1. cubic ZnSe, B-for-Se substitution, charge -1, 2 unpaired electrons, no free-carrier scattering, 1e20 defects/cm³, 300 K, relaxation-time approximation: PBEsol (partly with r²SCAN force constants) + T-matrix and Boltzmann transport (remark: the same calculation in r2SCAN missed its lab check on dopants that give free carriers; the defect's scattering is probably a little low; leaves out scattering by the defect's spin or reorientation; from a small supercell, whose images affect the defect strongly) frequency below which phonons contribute 50% of κL 1.1 THz, phonon MFP Λ at κ_cum/κL = 50% 180 nm